DFT results

Formula  Case  Method  Remark  Result
homogeneous gas reaction in which MoF5 and SiH(CH3)3 swap ligands to yield MoHF4 and SiF(CH3)3  -  ωB97X-D3(BJ)  -  length of the newly formed Mo–H bond in the first product 1.65 Å; first-product Mayer bond order for the newly created Mo–H bond 0.97; first product's Hirshfeld charge on molybdenum 0.96 e; new Si–F bond length in the second product 1.62 Å; Mayer bond order between the newly bonded Si and F atoms in the second product 1.07; Hirshfeld charge of the silicon atom in the second product 0.45 e
α-cristobalite SiO2(101) surface with 4.9 OCH3 groups per nm²  N atom (in C6H6N; bonded to H and C, and to C of the surface; accepting an H bond from O, donating an H bond to O) of reacted aniline (split into C7H9N (with CH3 from the slab, with no bond to the surface) and H (on O)), adsorbate coverage of 0.61 per nm²  HSE06 ΔSCF on r²SCAN+rVV10 geometries  its lab check passed, but had no case like this; other products may be lower  N 1s BE (vs. E_vac of the adsorbate-free surface, one-point calibration to experiment) 403.99 eV